yttrium orthoaluminate in R32 was studied in MACE-MPA-0 (machine-learned potential), where its VRH shear modulus G equals 75.19 GPa, its VRH-averaged elastic modulus E equals 197.1 GPa, its second-order elastic constant C11 equals 305.6 GPa, its second-order elastic constant C12 equals 140.6 GPa, its second-order elastic constant C13 equals 114.1 GPa and its second-order elastic constant C33 equals 234.0 GPa.
Pd3Ag in I4/mmm was studied in MACE-MPA-0 (machine-learned potential), where its VRH shear modulus G equals 42.55 GPa, its VRH-averaged elastic modulus E equals 114.8 GPa, its second-order elastic constant C11 equals 154.0 GPa, its second-order elastic constant C12 equals 116.4 GPa, its second-order elastic constant C13 equals 110.0 GPa and its second-order elastic constant C33 equals 160.2 GPa.
BaLi2Se2 in I4/mmm was studied in GGA-PBEsol, where its VRH shear modulus G equals 24.91 GPa, its VRH-averaged elastic modulus E equals 62.17 GPa, its second-order elastic constant C11 equals 89.31 GPa, its second-order elastic constant C12 equals 11.10 GPa and its second-order elastic constant C13 equals 24.46 GPa.
Within PET-OMat-S (machine-learned potential), La2Mn3AuSi4 in P-4m2 is found to have a VRH shear modulus G of 61.46 GPa, a VRH-averaged elastic modulus E of 152.3 GPa, a second-order elastic constant C11 of 158.7 GPa, a second-order elastic constant C12 of 50.91 GPa, a second-order elastic constant C13 of 73.49 GPa and a second-order elastic constant C33 of 166.7 GPa.
Within PET-MAD-S 1.6 (machine-learned potential), Zr2SbAs3S12 in Pm is found to have a VRH shear modulus G of 6.47 GPa, a VRH-averaged elastic modulus E of 17.05 GPa, a polycrystalline Poisson's ratio ν (Hill average) of 0.318, a polycrystalline longitudinal sound velocity of 2.872 km/s, a polycrystalline transverse sound velocity of 1.485 km/s and a θD^el of 161.6 K.
scandium nitride in Fm-3m (with the lattice vectors of InN) was studied in rev-vdW-DF2, where its VRH shear modulus G equals 103.2 GPa, its VRH-averaged elastic modulus E equals 234.2 GPa, its second-order elastic constant C11 equals 186.6 GPa, its second-order elastic constant C12 equals 67.02 GPa and its second-order elastic constant C44 equals 148.8 GPa.
Within SevenNet-0 (machine-learned potential), InGaAlAs3 in Cm is found to have a VRH shear modulus G of 23.35 GPa, a VRH-averaged elastic modulus E of 61.12 GPa, a polycrystalline Poisson's ratio ν (Hill average) of 0.309, an empirically predicted hardness HV of 3.526 GPa, a polycrystalline longitudinal sound velocity of 4.225 km/s and a polycrystalline transverse sound velocity of 2.222 km/s.
HfMoN2 in P-6m2 was studied in PET-OMat-S (machine-learned potential), where its VRH shear modulus G equals 181.7 GPa, its VRH-averaged elastic modulus E equals 452.9 GPa, its second-order elastic constant C11 equals 521.9 GPa, its second-order elastic constant C12 equals 158.1 GPa, its second-order elastic constant C13 equals 176.4 GPa and its second-order elastic constant C33 equals 627.4 GPa.
Within MACE-MPA-0 (machine-learned potential), SiGe in P-6m2 is found to have a VRH shear modulus G of 46.69 GPa, a VRH-averaged elastic modulus E of 117.8 GPa, a second-order elastic constant C11 of 146.1 GPa, a second-order elastic constant C12 of 55.52 GPa, a second-order elastic constant C13 of 41.01 GPa and a second-order elastic constant C33 of 175.1 GPa.
PbSrRu2O6 in Amm2 was studied in MACE-MPA-0 (machine-learned potential), where its VRH shear modulus G equals 50.67 GPa, its VRH-averaged elastic modulus E equals 133.7 GPa, its polycrystalline Poisson's ratio ν (Hill average) equals 0.319, its polycrystalline longitudinal sound velocity equals 4.957 km/s, its polycrystalline transverse sound velocity equals 2.554 km/s and its θD^el equals 365.2 K.
TiSiN2O in Cm was studied in SevenNet-0 (machine-learned potential), where its VRH shear modulus G equals 58.37 GPa, its VRH-averaged elastic modulus E equals 151.0 GPa, its polycrystalline Poisson's ratio ν (Hill average) equals 0.293, its polycrystalline longitudinal sound velocity equals 8.196 km/s, its polycrystalline transverse sound velocity equals 4.434 km/s and its θD^el equals 619.9 K.
AgCuSn2 in P-3m1 was studied in SevenNet-0 (machine-learned potential), where its VRH shear modulus G equals 9.06 GPa, its VRH-averaged elastic modulus E equals 26.10 GPa, its second-order elastic constant C11 equals 81.01 GPa, its second-order elastic constant C12 equals 77.14 GPa, its second-order elastic constant C13 equals 60.49 GPa and its second-order elastic constant C33 equals 105.2 GPa.